PBEsol on HSE06 geometries predicts that the Ge_{Si}–Zn_{Si} complex in silicon (Si) (charge -1, spin 1/2, about Cs symmetry, nucleus: Si with 4 Si at 2.35 to 2.36 Å, 5.97 Å from the atom with the most spin) (remark: sensitive to the k-mesh; the isotropic part lacks core polarization) has an A_iso(²⁹Si) of -8.33 MHz and a silicon-29 dipolar hyperfine coupling constant (A∥ − A_iso)/2 of -3.37 MHz.
DFT-HSE06 predicts that the point defect Siᵢ in quartz (silica) (space group P3₂21) (charge +3, spin 1/2, about C1 symmetry, nucleus: Si with 3 O at 1.58 to 1.78 Å and 1 Si at 2.61 Å, part of the defect and with the most spin) (remark: this charge is never the stable one; the isotropic part lacks core polarization) has an A_iso(²⁹Si) of -1899 MHz and a silicon-29 dipolar hyperfine coupling constant (A∥ − A_iso)/2 of -55.0 MHz.
DFT-HSE06 gives the F_{C}–Va_{Si} complex in 4H-silicon carbide (4H polytype, charge +1, spin 1, on the hexagonal site of Si and the quasi-cubic site of C, about Cs symmetry, nucleus: Si with 4 C at 1.83 to 1.91 Å, 1.83 Å from the atom with the most spin, mean of 2 alike, the lower in isotropic coupling's size of 2 such) (remark: the isotropic part lacks core polarization) an A_iso(²⁹Si) of 12.2 MHz and a silicon-29 dipolar hyperfine coupling constant (A∥ − A_iso)/2 of -0.29 MHz.
DD-PBE0 on HSE06 geometries predicts that the C_{Si}–Va_{N} complex in β-silicon nitride (charge 0, spin 1/2, on the N site with 3 Si at a mean 1.73 Å, about Cs symmetry, nucleus: Si with 4 N at 1.72 to 1.78 Å, 2.83 Å from the atom with the most spin, mean of 2 alike) (remark: the isotropic part lacks core polarization) has an A_iso(²⁹Si) of -21.9 MHz and a silicon-29 dipolar hyperfine coupling constant (A∥ − A_iso)/2 of -1.65 MHz.